{"formula": "chlorine-modified reconstructed m-HfO2(001), with O replaced by 2 Cl (5.7 per 100 Å²)", "case": "recoil ejection of HfCl2 from the surface, 3.963 eV recoil of HfCl2 as a whole along the outward surface normal, 1 Hf-O and 2 Hf-Cl bonds to the surface, Hf 1.98 Å below the highest atom, 1.06 nm² cell, 0 K, single trajectory, departing fragment = kicked atoms plus any ligands still attached, minus any atoms that broke away", "xc": "r²SCAN molecular dynamics", "remark": "may be off, as the trajectory didn't conserve energy well", "kinetic energy of the departing fragment along the surface normal at t = 596.02 fs [eV]": 0.29, "kinetic energy of the departing fragment along the surface normal at t = 749.02 fs [eV]": 0.06, "kinetic energy of the departing fragment along the surface normal at t = 887.02 fs [eV]": 0.25}